Computed values

We ran ωB97M-V//ωB97X-D3(BJ) on gaseous Mo(OMe) (name: methoxomolybdenum) and found that its change in the cation's energy on relaxing from the neutral's geometry is -0.13 eV and its change in the anion's energy on relaxing from the neutral's geometry is -0.03 eV.
When the dipolar dissociation (DD) channel e⁻ + SbI2 → I⁻ + [SbI]⁺ + e⁻ (gas phase) is calculated with B2GP-PLYP-D3(BJ)//ωB97X-D3(BJ) (remark: not checked against measurements), the thermochemical threshold energy at 0 K is 7.08 eV.
We ran transition-state theory on optB88-vdW//r2SCAN+rVV10 on dicarbonyl(cyclopentadienyl)cobalt adsorbed on a full inhibitor layer of butanethiol (bound by BuSH → C4H9S* + ½ H2; 5.7 per nm²), less one molecule per cell, on bare Ru(0001) surface (in-plane cell area 1.57 nm², pressure of the gas 10 Pa) (remark: not checked against measurements; it binds more strongly between the inhibitors; rates may be too high at low temperature; with estimated vibrations) and found that its log10 of the equilibrium fractional coverage by the intact molecule, ignoring reactions (250 °C) is -6.9.
When randomly placed Al vacancies in TiAl (space group P4/mmm) (5.9 per 100 lattice sites, or 12% of the Al sites) is calculated with r2SCAN on PBEsol geometries, the density of states at the Fermi level is 0.86 states/(eV atom).